Calculated properties

Formula; Space group; System; Method; Remark; Result
Ru3Ir (11-20) surface; P-6m2; t_film = 6.7 Å; vdW-DF-cx; doubtful: it includes the strain energy of another functional's geometry; surface formation energy 4.13 J/m^2
Ba2TiRuO6; P4/mmm; neutral Ru-on-Ti antisite, 40-atom cell, from the pure elements; GGA-PBEsol; doubtful; formation enthalpy 6.93 eV
LaCoNiAs2; I-4m2; -; HISS; -; calculated band gap 0.00 eV
BaSrTiSnO6; F-43m; -; r²SCAN; -; "crystal density 6.185 g/cm^3; mean nearest-neighbour distance 2.154 Å; a-axis length 8.060 Å; average distance from Ba to its 12 nearest neighbors 2.850 Å; average distance from Sr to its 12 nearest neighbors 2.850 Å"
CsAc2F7 (100) surface; Cmmm; t_film = 7.8 Å; HISS+SOC; -; calculated min. direct gap 8.025 eV
Hf2W10Mo9C21; P-62m; long dopant–dopant distance; r2SCAN+SOC; -; D(E) averaged from about 0.4 eV below to about 0.4 eV above EF 0.299 states/eV per atom
AcCN2F (010) surface; P21/m; t_film = 6.2 Å; r2SCAN+SOC; -; ionization potential (IP) 4.89 eV
Sc6FeRu8Sn3; P-31m; long dopant–dopant distance; PET-OMat-S (machine-learned potential); -; E_int of the pair (< 0 for attraction) 0.006 eV
ordered Zr2.5Ti0.5Zn2; P4/mmm; -; PET-OMAD-S (machine-learned potential); doubtful: it relaxed to a cell whose proportions differ from the given one's by over 8%; average volume per atom 18.2 Å3/atom
NbPdSi; Pnma; Pt_Pd defect, site fraction 1/8; vdW-DF2; doubtful: it includes the strain energy of another functional's geometry; substitution energy E_sub -0.37 eV
Y2ScIrGa3Sn2; Amm2; -; HSE; -; D(E) averaged from about 0.4 eV below to about 0.4 eV above EF 0.255 states/eV per atom
VPd5 (100) surface; Cmmm; t_film = 3.8 Å; HSE; -; "D(E) averaged from about 0.2 eV below to about 0.2 eV above EF 0.407 states/eV per atom; DOS spin polarization near EF 28.64 %; max. atomic spin moment ms 1.743 μB"